DFT results

Compound	Case	Theory	Remark	Segregation energy relative to a substitutional site in bulk Cu (negative = favorable segregation) [eV]
ruthenium in fcc copper at the (111)/(-1-15)[1-10] asymmetric tilt boundary (Σ = 9)	solute swapped for a Cu atom 3.2 Å from the plane of the boundary, one per 1.00 nm² of boundary area	r2SCAN	this method missed its lab check	-0.09